DFT results

Within r²SCAN, Ge₃HfO₉Sn₂ (P4mm) (remark: doubtful: it includes the strain energy of another functional's geometry) is found to have an energy of formation of -1.62 eV per atom. Within r²SCAN, Ba₂InO₆V (P4/mmm) is found to have an energy of formation of -2.61 eV per atom. Within r²SCAN, PbTiO2Te (P4/mmm) is found to have an energy of formation of -1.44 eV per atom. BiCaMn₄O₇ (C2) was studied in PBE+U, where its energy of formation equals -2.02 eV per atom. Si₄Ti₂W₃ (C2/m) was studied in r²SCAN, where its energy of formation equals -0.19 eV per atom. Within RPBE, Al₂LuO₆Y (R32) (remark: doubtful: it includes the strain energy of another functional's geometry) is found to have an energy of formation of -3.01 eV per atom. Within r²SCAN, B₄CdFe₄Pb (Cmmm) (remark: doubtful: it includes the strain energy of another functional's geometry) is found to have an energy of formation of 0.13 eV per atom. Within PBEsol, ordered MnSe₀.₅Te₀.₅ (P6̄m2) (remark: doubtful: it includes the strain energy of another functional's geometry) is found to have an energy of formation of -0.19 eV per atom. HgGa5 (P-6m2) was studied in PBEsol, where its energy of formation equals 0.05 eV per atom. Within WC, MoCrNi2 (P4/mmm) (remark: doubtful: it includes the strain energy of another functional's geometry) is found to have an energy of formation of 0.05 eV per atom. AgInMo2O8 (I-4) was studied in r²SCAN (remark: doubtful: it includes the strain energy of another functional's geometry), where its energy of formation equals -1.82 eV per atom. Within PBE, CdCl₆Pt (R3̄m) (remark: doubtful: it includes the strain energy of another functional's geometry) is found to have an energy of formation of -0.73 eV per atom. C₃Ta₂Zr (P3̄m1) was studied in PBE, where its energy of formation equals -0.79 eV per atom. Within PET-OMat-S (machine-learned potential), AlBaCuH₆ (F4̄3m) is found to have an energy of formation of -0.15 eV per atom. Within MACE-MPA-0 (machine-learned potential), CsO₃Pd₂ (R3̄m) is found to have an energy of formation of -0.89 eV per atom. ordered Sc₀.₈In₀.₂N (I4/mmm) was studied in PBEsol (remark: doubtful: it includes the strain energy of another functional's geometry), where its energy of formation equals -1.62 eV per atom. Within PBEsol, NbTiN2 (P-6) is found to have an energy of formation of -1.47 eV per atom. Within PBEsol, ordered Li₂MgSi₀.₅Ge₀.₅O₄ (Pm) is found to have an energy of formation of -2.43 eV per atom. Ca₂CdO₅Zn₂ (R3m) was studied in LDA (remark: doubtful: it includes the strain energy of another functional's geometry), where its energy of formation equals -1.98 eV per atom. Within r²SCAN, Sn3C2Ge (P3m1) is found to have an energy of formation of 0.72 eV per atom. C₆Mo₃NbW₂ (P3m1) was studied in RPBE (remark: doubtful: it includes the strain energy of another functional's geometry), where its energy of formation equals -0.18 eV per atom. Within PBE, CoPtSi2 (Pmn21) is found to have an energy of formation of -0.61 eV per atom. Within PBEsol, Se₅TaV (I4mm) is found to have an energy of formation of -0.17 eV per atom. HfTi2NbN4 (P2/m) was studied in AM05, where its energy of formation equals -1.89 eV per atom.